Calculated properties

diamond-cubic Ge, complex of interstitial H and substitutional Ga (H(i)–Ga(Ge)), charge-state-specific ground-state geometry
functional: DFT-HSE06
remark: it may have changed its form
E_f(ε) − E_f(0) for charge state q = 0, biaxial strain ε = -2% in the (001) plane, most favorable orientation: 126 meV